| formula | case | functional | remark | result |
|---|---|---|---|---|
| cuprite cuprous oxide | Ca_{Cu} defect | HSE06 | - | distance from the Ca atom to its nearest neighbour, O (charge +1) 2.19 Å; displacement of the Ca atom from the lattice site (charge +1) 1.02 Å; distance from the Ca atom to its nearest neighbour, O (charge 0) 2.18 Å; displacement of the Ca atom from the lattice site (charge 0) 1.01 Å |
| rocksalt magnesium oxide | Ca_{Mg} defect | DD-RSH-CAM | this charge state isn't settled | distance from the Ca atom to its nearest neighbour, O (charge +1) 2.21 Å; displacement of the Ca atom from the lattice site (charge +1) 0.02 Å; distance from the Ca atom to its nearest neighbour, O (charge 0) 2.21 Å; displacement of the Ca atom from the lattice site (charge 0) 0.00 Å |
| monoclinic zirconia | Ca_{Zr} defect | HSE06 | this charge state isn't settled | distance from the Ca atom to its nearest neighbour, O (charge +2) 2.18 Å; displacement of the Ca atom from the lattice site (charge +2) 0.16 Å; distance from the Ca atom to its nearest neighbour, O (charge +1) 2.22 Å; displacement of the Ca atom from the lattice site (charge +1) 0.28 Å; distance from the Ca atom to its nearest neighbour, O (charge 0) 2.23 Å; displacement of the Ca atom from the lattice site (charge 0) 0.17 Å |